Computed values

With EAM (force field), we obtain for W7Mo (C2/m) (+2.4% biaxial strain in the (001) plane) a strain-induced change in total energy of 29.83 meV atom⁻¹ and an average in-plane normal stress (+ tensile, − compressive) of 12.16 GPa.
Calculations on WTiC (R3m, #160) with SCAN yield a N(E) within ~0.2 eV of EF of 0.661 states/eV per atom and an average electron speed at the Fermi level of 2.582 10⁵ m/s.